Compound & Symmetry & System & Functional & Remark & Result \\
\hline
Be$_{2}$STe & I-42d & - & HSE06+D3 & - & computed bandgap 2.87 eV \\
CdGe$_{2}$Tm$_{2}$ & P4/mbm & (201) slab & DFT-r2SCAN & - & surface energy per unit area 1.16 J m-2 \\
C$_{5}$Hf$_{4}$U & R-3m & - & DFT-r2SCAN & - & magnetic moment 0.00 μB/atom \\
Cu2BeSiTe4 & I-42m & (112) surface & DFT-r2SCAN & may be polar & surface energy per unit area 0.45 J m-2 \\
dysprosium nickel phosphide (DyNi4P2) & P42/mnm & - & DFT-r2SCAN & - & formation energy -0.87 eV atom⁻¹ \\
Al$_{4}$Ta$_{11}$ & P2/m & - & DFT-r2SCAN & - & atomic volume 17.3 Å³/atom \\
PdSiS3 & C2/m & - & Meep, on r2SCAN with the gap of HSE06 & - & wire-grid polarizer extinction ratio at 365 nm 4.4 dB; wire-grid transmission for the passed polarisation at 365 nm 89 % \\
GeO$_{4}$Si & I-4 & - & Boltzmann equation in r2SCAN & - & relative coherence contribution to the lattice thermal conductivity at 300 K (BTE, r2SCAN) 2.00 %; lattice thermal conductivity anisotropy ratio κ$_{max}$/κ$_{min}$ at 300 K (BTE, r2SCAN) 1.47; 300 K lattice thermal conductivity (LTC) in the lowest-κ direction from r2SCAN Boltzmann transport calculations 8.99 W/(m K); average frequency-normalised phonon linewidth at 300 K (Boltzmann transport, r2SCAN) 1.70 %; directionally averaged lattice contribution to the thermal conductivity at 300 K (DFT, r2SCAN) 11.78 W/(m K) \\
LiN$_{2}$Nb & Pnma & - & DFT-HSE06 & - & atomic volume 11.7 Å³/atom \\
MoCrAl2B2 & Amm2 & - & phonons alone in r2SCAN, at 300 K & - & electron λ$_{mfp}$ (300 K, r2SCAN, any SOC correction applied) 10.9 nm; phonon contribution to the electrical resistivity at 300 K 31.90 micro-ohm cm \\
cesium perbromate & I4$_{1}$/amd & - & DFT-r2SCAN & - & magnetic moment 0.00 μB/atom \\
V2Fe3Si & I41/amd & - & DFT-r2SCAN & - & atomic volume 12.0 Å³/atom \\